{"compound": "(001) Ta2Ru2SnTe surface", "space_group": "I-42d, tetragonal", "method": "r²SCAN", "γ_surf [J m⁻²]": 2.20}
{"compound": "SrSc2W4Sb", "space_group": "Cmcm, orthorhombic", "method": "r²SCAN", "bulk modulus B [GPa]": 93}
{"compound": "Mg11Ga18S36", "space_group": "P1, triclinic", "method": "r²SCAN", "self-trapped hole level depth [eV]": 2.08}
{"compound": "(110) Sc2Hf2ZrSi3 surface", "space_group": "Cmcm, orthorhombic", "method": "r²SCAN", "γ_surf [J m⁻²]": 1.85}
{"compound": "CaSi2 (calcium disilicide)", "space_group": "P63/mmc, hexagonal", "method": "r²SCAN", "formation enthalpy [eV/atom]": -0.35, "measured": "CaSi2 (R-3m): formation enthalpy -151.04 kJ/mol"}
{"compound": "BaTi10Ga26O5", "space_group": "I4/mmm, tetragonal", "method": "r²SCAN", "bulk modulus B [GPa]": 120}
{"compound": "LiAc2TaO6", "space_group": "R-3, rhombohedral", "method": "PBE0", "net magnetic moment μ [Bohr magnetons per atom]": 0.00}
{"compound": "GaTeI", "space_group": "P21/c", "method": "r²SCAN", "cell volume per atom [Å3/atom]": 37.3}